First-principles data

crystal & space group & case & functional & result \\
\hline
CrB-type GaLa & No. 63 & - & r2SCAN & density of states N(E) averaged over approximately E$_F$ ± 0.2 eV 0.708 states/eV per atom; avg. Fermi velocity v$_F$ 2.327 10⁵ m/s \\
B$_3$N$_2$P & No. 119 & - & PBE & elastic modulus C$_{33}$ 556.3 GPa; elastic modulus C$_{44}$ 283.6 GPa; Poisson's ratio from the Hill-averaged bulk and shear moduli 0.140; empirically predicted hardness H$_V$ 37.48 GPa; longitudinal wave velocity of the polycrystalline aggregate 13.45 km s⁻¹; transverse wave speed c$_T$ in a polycrystalline solid 8.706 km s⁻¹ \\
zincblende MgS & - & - & HSE06@PBE & calculated E$_{gap}$ 4.50 eV \\
CdZnS2 & P-4m2 & -1.2% biaxial strain in the (001) plane & HSE06@PBE & calculated smallest direct gap 2.520 eV \\